oxygen vacancy with incorporated nitrogen near the interface between amorphous Al$_2$O$_3$ and the amorphous InGaZnO$_4$ beneath it, a-InGaZnO$_4$ side of interface 1, d = 2.4 Å | HSE06 (remark: one site in one model) | total spin moment in charge state -1: 0.00 μ_B | nearest-neighbour distance of the N atom (N–Ga), q = -1: 1.937 angstrom | atomic charge of N in the intrinsic atomic orbital basis, charge state -1: -1.05 e
interstitial H near the interface of SiO2 on 4H-SiC(1-100), 2.9 Å into the 4H-SiC from interface 1, bonded to 1 C + 1 Si at charge +1, bonded to 3 Si at charge -1 | HSE06 (remark: one site in one model) | total spin moment in charge state 0: 1 μ_B | nearest-neighbour distance of the H atom (H–C), q = 0: 1.085 angstrom | atomic charge of H in the intrinsic atomic orbital basis, charge state 0: 0.14 e | maximum Hirshfeld spin moment on a single atom (Si), charge state 0: 0.40 μ_B
N on O's site with added F near the interface of amorphous SiO2 on amorphous InGaZnO4 (model 2), 3.5 Å into the amorphous InGaZnO4 from interface 1 | HSE06 (remark: one site in one model) | total spin moment in charge state 0: 0.00 μ_B